First-principles data

compound & space group & theory & result & measured \\
\hline
MnNi5Zn2 & I4/mmm & r²SCAN & single-crystal elastic constant C11 240 GPa; single-crystal elastic constant C12 121 GPa; single-crystal elastic constant C13 158 GPa; single-crystal elastic constant C33 218 GPa; single-crystal elastic constant C44 128 GPa; single-crystal elastic constant C66 106 GPa & - \\
SrAu2Ge & Cmcm & r²SCAN & perceptual lightness L* 76; CIELAB a* (+ red, − green) -2; CIELAB b* (+ yellow, − blue) -6; colour coordinate C* (CIELAB) 6 & - \\
rhombohedral Pb$_2$AcFeO$_6$ & R3 & r2SCAN+U & occupation n_6d per Ac atom 1.1; centre of gravity of the occupied Ac 6d states with respect to the top of the valence band -3.58 eV; occupation n_5f per Ac atom 0.5; centre of gravity of the occupied Ac 5f states with respect to the top of the valence band -3.16 eV; occupation n_2p per O atom 4.9; centre of gravity of the occupied O 2p states with respect to the top of the valence band -2.62 eV & - \\
monoclinic Zn$_2$MnSe$_3$ & Cc & r²SCAN & avg. Bader charge (Zn) 0.84 e; avg. Bader charge (Mn) 1.13 e; avg. Bader charge (Se) -0.93 e & - \\
PtZr6Br15 & Im-3m & r2SCAN+rVV10 & imaginary part of the dielectric constant due to interband transitions at 3 eV 5.2; imaginary part of the dielectric constant due to interband transitions at 5 eV 2.6 & - \\
monoclinic K$_2$VBr$_5$ & C2 & r2SCAN+U+rVV10 & distance to the convex hull 64 meV atom⁻¹; ρ 3.09 g cm⁻³ & - \\
antiperovskite Mn$_3$InN & - & r²SCAN & μ$_{0M}$ 0.59 T; Fermi-level spin polarization -12 % & saturation moment per atom = 0.618 μB (perovskite, ferromagnetic, per Mn atom) \\
hexagonal Hf$_2$BiAs & P6$_3$/mmc & r²SCAN & elastic shear modulus 59.8 GPa; elastic modulus 153 GPa; Poisson coefficient 0.28; ρ 11.9 g cm⁻³; bulk modulus −V(∂P/∂V) 113 GPa; A$_U$ 1.0 & - \\